| crystal | symmetry | case | measured | method | remark | result |
|---|---|---|---|---|---|---|
| W3MoS3Se5 | P3m1 | Cl substituting for Se (site 4 of 5), 1 in 15 | - | PBE+D3(BJ) | - | substitution energy 1.13 eV |
| KNi2Se2 | I4/mmm | neutral Ni-on-Se antisite, 25-atom cell | - | PBEsol | doubtful | net μ_spin per cell 0.524 Bohr magnetons; highest spin magnetic moment among all atomic sites 0.075 Bohr magnetons |
| ordered ZnSnSe1.5Te1.5 | Cm, #8 | ultrathin sheet, layer number N = 1 | - | PBE+D3(BJ) | - | average nearest-neighbor distance ⟨dNN⟩ 2.597 Å; thickness excluding van der Waals radii 5.301 Å; a-axis lattice constant 3.959 Å; unit-cell edge length b 9.968 Å |
| GaP(110) surface | - | 7.8 Å thick | GaP (F-43m): band gap = 2.24 eV (p-type) | PBE | - | computed VBM–CBM gap 1.30 eV |
| ordered GaSb0.75P0.25 | P-43m, #215 | - | - | PBEsol | - | mean density of states in a window of roughly ±0.4 eV centred on EF 0.043 states/eV per atom |
| rock-salt ZnO(001) surface | - | 10.7 Å thick | bulk ZnO (wurtzite, P63mc): band gap = 3.2 eV | PBE0@PBE | - | computed min. direct gap 4.494 eV |
| hexagonal Laves phase HfAl2 | - | neutral hafnium-site vacancy, simulation box of 36 atoms | - | PBEsol | - | mean density of states in a window of roughly ±0.4 eV centred on EF 0.358 states/eV per atom |
| Si5C | Imm2 | (100) surface, 7.1 Å film | - | PET-OMat-S (machine-learned potential) | - | surface energy 1.34 J m⁻² |